Computed values

Q: What does HSE give for an O vacancy near the interface of SiO2 on the (0001) and (000-1) faces of 4H-SiC (2.6 Å into the amorphous SiO2 from interface 2, the C face, (000-1), of 4H-SiC against SiO2, total charge 0, reaction: Si-Si + H2O → Si-OH + H-Si) (remark: one path at one site in one model; an end point may not be fully relaxed; the reactants have a lower arrangement; not checked against measurements)?
A: The energy of the initial state relative to the neutral site alone and H2O in the gas is 0.16 eV.

Task: estimate the RPBE result for a regular Si-N bond near the Si4O5N2/Si(001) interface (0.9 Å into the Si from interface 1, total charge 0, reaction: Si-N + H2O → Si-OH + H-N) (remark: one path at one site in one model; an end point may not be fully relaxed; not checked against measurements).
Answer: energy of the initial state relative to the neutral site alone and H2O in the gas -0.01 eV, energy of the transition state relative to the neutral site alone and H2O in the gas 4.09 eV and energy of the final state relative to the neutral site alone and H2O in the gas 1.94 eV

Task: estimate the r²SCAN result for a regular Si-Ge bond near the interface of SiO2 on Ge(001) (0.2 Å into the amorphous SiO2 from interface 2, total charge 0, reaction: Si-Ge + H2O → Si-OH + H-Ge) (remark: one path at one site in one model; not checked against measurements).
Answer: energy of the initial state relative to the neutral site alone and H2O in the gas -0.21 eV, energy of the transition state relative to the neutral site alone and H2O in the gas 0.74 eV and energy of the final state relative to the neutral site alone and H2O in the gas -0.27 eV

Q: What does RPBE give for V_O near the interface of amorphous SiO2 deposited on monolayer MoS2 (3.2 Å into the amorphous SiO2 from interface 1, total charge 0, reaction: Si-Si + H2O → Si-OH + H-Si) (remark: one path at one site in one model; an end point may not be fully relaxed; may include a change elsewhere in the stack; the reactants have a lower arrangement; not checked against measurements)?
A: The energy of the initial state relative to the neutral site alone and H2O in the gas is 0.15 eV.

Q: What does HISS give for an O vacancy near the interface of HfO2/SiO2 on Si(001) (model 2) (0.5 Å into the Si from interface 1, the upper (001) face of Si against SiO2, total charge 0, reaction: Si-Si + H2O → Si-OH + H-Si) (remark: one path at one site in one model; not checked against measurements)?
A: The energy of the initial state relative to the neutral site alone and H2O in the gas is -0.29 eV, the energy of the transition state relative to the neutral site alone and H2O in the gas is 1.24 eV and the energy of the final state relative to the neutral site alone and H2O in the gas is -0.61 eV.